Simulation summary

formula; space group; system; method; lowest optical phonon frequency at Γ (imaginary shown as negative) [cm⁻¹]
rhombohedral CdZnAsI; R3m; -; PBEsol+D3; 39.50
ScMnO3; R-3c; -; MACE-MPA-0 (machine-learned potential); -233.0
MoMn2Si; Fm-3m; -; DFT (PBEsol); 205.8
rock-salt NaF; Fm-3m; -2% uniaxial strain along [110]; vdW-DF-cx; 236.1